Computed values

Formula  Case  Theory  Remark  Zero-point energy [eV]  Harmonic frequency of the softest vibrational mode [cm-1]  Maximum harmonic vibrational wavenumber [cm-1]
gaseous SiF3(OH)  name: trifluoro(hydroxy)silane  ωB97X-D3(BJ)  -  0.645  154  3939
gaseous CH2=CHCN⁻  doublet, anion of: acrylonitrile  ωB97X-D3(BJ)  more diffuse functions might bind the anion more; the ion is at best metastable  1.259  158  3245